- Sc₃TiRh₄SbTe₃ (P-42m): DFT (r2SCAN) ΔH_f -1.1 eV atom⁻¹
- hexagonal Pd2Ge (P-62m): DFT (r2SCAN) ΔH_f -0.5 eV atom⁻¹
- PbSnSe₂ (R3m): hybrid DFT (HSE06) ΔH_f -0.5 eV atom⁻¹
- ScZnGaGe (Pmmm): DFT (r2SCAN) ΔH_f -0.4 eV atom⁻¹
- Sb₂O₂BrF (P-1): r²SCAN+rVV10 ΔH_f -1.5 eV atom⁻¹
- CoSiSe (P2₁/c): r²SCAN+rVV10 ΔH_f -0.3 eV atom⁻¹
- Mg₃N₂ (Ia-3): hybrid DFT (HSE06) ΔH_f -0.8 eV atom⁻¹ [observed: formation enthalpy -463.2 kJ/mol (298 K)]
- KBa₂GaO₄ (Pnma): DFT (r2SCAN) ΔH_f -2.4 eV atom⁻¹
- Cu₂ZnMn₅Te₈ (P-4m2): DFT (r2SCAN) ΔH_f -0.4 eV atom⁻¹
- NaMn₂FeO₆ (C2/m): r²SCAN+U ΔH_f -1.9 eV atom⁻¹
- Cu4ZnPt3O8 (C2/m): r²SCAN+U ΔH_f -0.8 eV atom⁻¹
- Cr3Re2C4 (R3m): DFT (PBEsol) ΔH_f -0.1 eV atom⁻¹
- Li₄CdZnS₄ (P-42m): r²SCANh ΔH_f -1.2 eV atom⁻¹
- Hf2AsTe2 (R-3m): r²SCAN+rVV10 ΔH_f -1.1 eV atom⁻¹
- FePd (I4₁/amd): DFT (r2SCAN) ΔH_f -0.1 eV atom⁻¹
- Sc₃SeS₂ (Fddd): DFT (r2SCAN) ΔH_f -2.0 eV atom⁻¹
- ordered CdTe₀.₂₅S₀.₇₅ (P-4m2): DFT (r2SCAN) ΔH_f -0.7 eV atom⁻¹
- BaAg₃Au₂ (P6/mmm): DFT (r2SCAN) ΔH_f -0.4 eV atom⁻¹
- ordered CdSe₀.₂₅S₀.₇₅ (I-42m): hybrid DFT (HSE06) ΔH_f -0.8 eV atom⁻¹
- Nd2PdPtO5 (P42/m): DFT (r2SCAN) ΔH_f -2.3 eV atom⁻¹
- V2BC (Cmcm): DFT (r2SCAN) ΔH_f -0.7 eV atom⁻¹
- Pa₂ReC₂ (I4/mmm): DFT (r2SCAN) ΔH_f -0.4 eV atom⁻¹
- double perovskite Sr₂AlNbO₆: DFT (r2SCAN) ΔH_f -3.3 eV atom⁻¹
- BaZnSbP (P4/nmm): rev-vdW-DF2 ΔH_f -0.7 eV atom⁻¹
- LiGaTe₂ (P3m1): r²SCAN+rVV10 ΔH_f -0.6 eV atom⁻¹
- Cs8AlO4 (Ibam): DFT (r2SCAN) ΔH_f -1.4 eV atom⁻¹
- NiV₂O₆ (C2/m): r²SCAN+U ΔH_f -2.1 eV atom⁻¹
- MnGeO₄ (Pmn2₁): HSEsol ΔH_f -1.8 eV atom⁻¹
- KBaTiNbO6 (Pm): DFT (r2SCAN) ΔH_f -3.1 eV atom⁻¹
- BeO (Pnma): r²SCAN+rVV10 ΔH_f -3.0 eV atom⁻¹ [observed: BeO (P63mc): formation enthalpy -599 kJ/mol (298 K)]
- CaTa2O6 (Pnma): DFT (r2SCAN) ΔH_f -3.3 eV atom⁻¹
- LiAg₂VS₄ (Pmn2₁): DFT (r2SCAN) ΔH_f -0.8 eV atom⁻¹